Calculated properties

Q: What does PBE give for Sr5H4Br6 (space group C2/m) (no spin)?
A: The crystallographic density Dx is 4.03 g/cm³ and the atomization energy per atom is 3.17 eV/atom.